Calculated properties

Ag on Cd's site in Mg3CdTe4 in P-43m (an ordered alloy) was studied in DD-RSH-CAM (remark: a charge may not be stable; a lower state may be missing; this method missed its lab check on levels), where its ZPL (e⁻ capture at q = 0) equals 2.64 eV, its reorganization energy for electron capture by the q = 0 defect equals 0.26 eV, its mean phonon energy Eph for capture of an electron by the 0 charge state equals 25 meV, its lower bound on the Huang–Rhys factor S for electron capture in charge state 0 equals 10.4, its classical barrier for nonradiative electron capture in the 0 charge state equals 5.38 eV and its peak emission energy Eem for electron capture at charge 0 (if radiative) equals 2.38 eV.
Ru on Ba's site in rhombohedral BaTiO3 in R3m was studied in r2SCAN with HSE06 band edges, where its zero-phonon line for hole capture in charge state +1 equals 2.02 eV, its Franck–Condon relaxation energy on hole trapping by the +1 charge state equals 0.95 eV, its average vibrational quantum for hole capture by a center of charge +1 equals 54 meV, its lower limit on the Huang–Rhys factor for hole capture by a center of charge +1 equals 17.8, its classical energy barrier for hole capture by multiphonon emission at charge +1 equals 0.30 eV and its emission bandwidth at 300 K for hole capture by a center of charge +1 equals 0.60 eV.